First-principles data

Formula  System  Functional  Remark  Result
surface step SiH₃N(CH₃)₂* → SiH₂N(CH₃)₂* + H* on the Ni termination of δ-Ni₂Si(100) (cell axes b < a < c) covered beforehand with 5.7 CO per nm²  1.05 nm² surface supercell  harmonic transition-state theory on r2SCAN+rVV10//rev-vdW-DF2  the same calculation in rev-vdW-DF2 missed its lab check on clean surfaces' barriers; the layer rearranges into a higher form than its reference, and a lower one may exist; may be too fast, as any rise to the separated fragments isn't counted  base-10 logarithm of the reaction probability per incident gas molecule at 300 °C, if not blocked by the layer 0.0
the reaction Ir(acac)(CO)2* → Ir(acac)(CO)* + CO* on Ir(211) precovered with 7.7 NH per nm²  1.82 nm² cell, acac: acetylacetonate  harmonic transition-state theory on rev-vdW-DF2  this method missed its lab check on clean surfaces' barriers; the barrier may be far too high, as the path may not begin at the reactant's lowest pose; the surface itself rearranges; the layer rearranges into a higher form than its reference, and a lower one may exist; may be too fast, as any rise to the separated fragments isn't counted  base-10 logarithm of the reaction probability per incident gas molecule at 300 °C, if not blocked by the layer 0.0
chd* → cyclo[CH₂CHCHCHCHCH]* + H* on the (110) facet of Mo precovered with 5.3 Br per square nanometre  1.12 nm² cell, chd: 1,3-cyclohexadiene  harmonic transition-state theory on r2SCAN+rVV10//rev-vdW-DF2  the same calculation in rev-vdW-DF2 missed its lab check on clean surfaces' barriers; the layer rearranges into a higher form than its reference, and a lower one may exist; any barrier to entering the layer is left out; may be too fast, as any rise to the separated fragments isn't counted  base-10 logarithm of the reaction probability per incident gas molecule at 300 °C, if not blocked by the layer 0.0
elementary step RhCl(CO)₂* → RhCl(CO)* + CO* on Rh(111) at an Al precoverage of 11.9 nm⁻²  1.01 nm² surface supercell  harmonic transition-state theory on RPBE//rev-vdW-DF2  the search may have missed a lower arrangement of the layer; may be too fast, as any rise to the separated fragments isn't counted  log10 of the reaction probability per gas-surface collision at 300 °C 0.0
the reaction Ni(iPr-amd)2* → Ni(iPr-amd)* + iPr-amd* on Ni/Si-terminated NiSi(111) precovered with 1.3 N(CH3)2 per nm²  1.54 nm² cell, iPr-amd: N,N'-diisopropylacetamidinate  harmonic transition-state theory on RPBE//rev-vdW-DF2  the surface itself rearranges; the layer rearranges into a higher form than its reference, and a lower one may exist; DFT didn't follow the whole path; may be too fast, as any rise to the separated fragments isn't counted  base-10 logarithm of the reaction probability per incident gas molecule at 300 °C, if not blocked by the layer -27.7
the reaction Ru(Me-amd)2(CO)2* → Ru(CH3NC(CH3)NCH2)(Me-amd)(CO)2* + H* on Al-terminated RuAl(100) precovered with 22.3 Ru per nm²  1.61 nm² cell, Me-amd: N,N'-dimethylacetamidinate  harmonic transition-state theory on rev-vdW-DF2  this method missed its lab check on clean surfaces' barriers; the search may have missed a lower arrangement of the layer; may be too fast, as any rise to the separated fragments isn't counted  log10 of the reaction probability per gas-surface collision at 300 °C 0.0
reaction CH₃OH* → CH₃O* + H* on Ru(101̄5) precovered with 2.2 TMM per nm²  1.35 nm² cell, tmm: trimethylenemethane  harmonic transition-state theory on RPBE//rev-vdW-DF2  the layer has a lower arrangement that the search missed; counts from the reactant's rearranged layer; the top may be too high, as its layer is in a higher form than the reactant's; the search may have missed a lower arrangement of the layer; any barrier to entering the layer is left out  base-10 logarithm of the reaction probability per incident gas molecule at 300 °C, if not blocked by the layer -4.1
the reaction SiH3N(CH3)2* → SiH2N(CH3)2* + H* on Si-terminated PtSi(011) (axes b < a < c) precovered with 3.8 CH3 per nm²  1.58 nm² cell  harmonic transition-state theory on RPBE//rev-vdW-DF2  any barrier to entering the layer is left out; may be too fast, as any rise to the separated fragments isn't counted  base-10 logarithm of the reaction probability per incident gas molecule at 300 °C, if not blocked by the layer -13.8
the reaction Cu(Me-amd)* → Cu* + Me-amd* on Al-terminated θ-CuAl2(001) precovered with 21.9 Cu per nm²  1.46 nm² cell, Me-amd: N,N'-dimethylacetamidinate  harmonic transition-state theory on rev-vdW-DF2  this method missed its lab check on clean surfaces' barriers; the layer has a lower arrangement that the search missed; the barrier may be too high, as the path starts above the reactants' lowest state; the surface itself rearranges; counts from the reactant's rearranged layer; the top may be too high, as its layer is in a higher form than the reactant's; the layer is metastable; may be too fast, as any rise to the separated fragments isn't counted  log10 of the reaction probability per gas-surface collision at 300 °C 0.0
SiH₂Cl₂* dissociation to SiH₂Cl* and Cl* on CH₃CH(CH₃)O-precovered (4.4 nm⁻²), Si-terminated C54-TiSi₂(111)  1.36 nm² surface supercell  harmonic transition-state theory on optB88-vdW//rev-vdW-DF2  the same calculation in rev-vdW-DF2 missed its lab check on clean surfaces' barriers; the layer has a lower arrangement that the search missed; the surface itself rearranges; counts from the reactant's rearranged layer; the top may be too high, as its layer is in a higher form than the reactant's; the search may have missed a lower arrangement of the layer; getting through the layer probably has a higher barrier  base-10 logarithm of the reaction probability per incident gas molecule at 300 °C, if not blocked by the layer -13.8
the reaction MoI4* → MoI3* + I* on Si-terminated tetragonal MoSi2(112) precovered with 16.9 Si per nm²  1.24 nm² cell  harmonic transition-state theory on RPBE//rev-vdW-DF2  the layer has a lower arrangement that the search missed; the surface itself rearranges; counts from the reactant's rearranged layer; may be too fast, as any rise to the separated fragments isn't counted  log10 of the reaction probability per gas-surface collision at 300 °C 0.0
reaction Co(acac)3* → Co(CH3C(O)CHC(CH2)O)(acac)2* + H* on Co/Si-terminated CoSi(100) precovered with 1.9 N(CH3)2 per nm²  1.56 nm² cell, acac: acetylacetonate  harmonic transition-state theory on r2SCAN+rVV10//rev-vdW-DF2  the same calculation in rev-vdW-DF2 missed its lab check on clean surfaces' barriers; the energy of spin polarization is rev-vdW-DF2's; any barrier to entering the layer is left out; the slab's lower magnetic state isn't used; may be too fast, as any rise to the separated fragments isn't counted  base-10 logarithm of the reaction probability per incident gas molecule at 300 °C, if not blocked by the layer -0.5
the reaction Ti(CH3)Cl3* → TiCl3* + CH3* on Al-terminated Al3Ti(110) precovered with 17.1 Al per nm²  1.4 nm² cell  harmonic transition-state theory on RPBE//rev-vdW-DF2  the path may rise further; only an estimate, as no saddle converged; may be too fast, as any rise to the separated fragments isn't counted  log10 of the reaction probability per gas-surface collision at 300 °C -8.6
the reaction SiH3CH3* → CH3* + SiH3* on Si-terminated TaSi2(10-12) precovered with 15.7 F per nm²  1.53 nm² cell  harmonic transition-state theory on RPBE//rev-vdW-DF2  the layer has a lower arrangement that the search missed; the barrier may be too high, as the path starts above the reactants' lowest state; the surface itself rearranges; counts from the reactant's rearranged layer; the top may be too high, as its layer is in a higher form than the reactant's; the search may have missed a lower arrangement of the layer; may include a further rebuilding of the surface  base-10 logarithm of the reaction probability per incident gas molecule at 300 °C, if not blocked by the layer -27.9